Crystal, Symmetry, Method, Remark, Energy of mixing from CoSn2 and CoPb2 in the I4/mcm structure [meV/atom]
orthorhombic PbSnCo, No. 46, WC, doubtful: it includes the strain energy of another functional's geometry, 22.73